Calculated properties

crystal	system	functional	remark	result
a C dangling bond (backed by three Si) with Al in place of the C near the interface of SiO2 on the polar faces of 4H-SiC	0.9 Å into the 4H-SiC from interface 2, the C face, (000-1), of 4H-SiC against SiO2	HISS	one site in one model; includes a wider rearrangement of the stack; its depth differs with its charge; the same calculation in HSE06 missed its lab check	(+4/+2) charge transition level above the VBM of 4H-SiC 0.95 eV; (+2/+1) charge transition level above the VBM of 4H-SiC 1.73 eV; (+1/0) charge transition level above the VBM of 4H-SiC 1.67 eV
near-interface V_Si at Al2O3/4H-SiC(0001)	5.9 Å into 4H-SiC from interface 1 (Si face, (0001), 4H-SiC/Al2O3), site bonded to 4 C	HSE06	one site in one model; this method missed its lab check	(-1/-2) charge transition level above the VBM of 4H-SiC 2.40 eV; -1/-2 ionization level below the CBM of 4H-SiC 0.73 eV; Et − Ev (-1/-2), a-Al2O3 3.90 eV; CTL (-1/-2) depth below the a-Al2O3 CBM 1.54 eV; (-2/-3) charge transition level above the VBM of 4H-SiC 2.69 eV; -2/-3 ionization level below the CBM of 4H-SiC 0.45 eV